Simulation summary

Q: What does r²SCAN+rVV10 give for Zn4(P2S6)3 (C2/m)?
A: The magnetic moment is 0.00 Bohr magnetons per atom.

Q: What does r²SCAN give for tetragonal Bi3Pd12Y (P4/mmm)?
A: The magnetic moment is 0.00 Bohr magnetons per atom.

Q: What does r²SCAN give for La3Ni2B2N3 (I4/mmm)?
A: The magnetic moment is 0.00 Bohr magnetons per atom.

Q: What does r²SCAN give for cubic Ba2CaO6Os (Fm-3m)?
A: The magnetic moment is 0.20 Bohr magnetons per atom.

Task: estimate the r²SCAN+rVV10 result for triclinic Au2F8Ge (P-1).
Answer: magnetic moment 0.00 Bohr magnetons per atom

Task: estimate the r²SCAN result for monoclinic GeNb2O6 (C2/c).
Answer: magnetic moment 0.00 Bohr magnetons per atom

Q: What does r²SCAN give for rhombohedral AlAsMgSe (R3m)?
A: The magnetic moment is 0.00 Bohr magnetons per atom.

Q: What does r²SCAN give for tetragonal Ba4Fe2I5Se4 (I4/m)?
A: The magnetic moment is 0.00 Bohr magnetons per atom.

Task: estimate the r²SCAN result for monoclinic F7LiV2 (C2/c) (remark: the magnetic order is undecided).
Answer: magnetic moment 0.40 Bohr magnetons per atom

Task: estimate the r²SCAN result for trigonal CaSb2Zn2 (P-3m1).
Answer: magnetic moment 0.00 Bohr magnetons per atom

Task: estimate the r²SCAN result for ScIr2B2 (I4/mmm).
Answer: magnetic moment 0.00 Bohr magnetons per atom

Task: estimate the r²SCAN+rVV10 result for hexagonal O4PTl3 (P6_3).
Answer: magnetic moment 0.00 Bohr magnetons per atom